AuAg2 (C2/m) by SOGGA → near-Fermi-level density of states (DOS, window half-width ≈ 0.4 eV) 0.246 states/eV per atom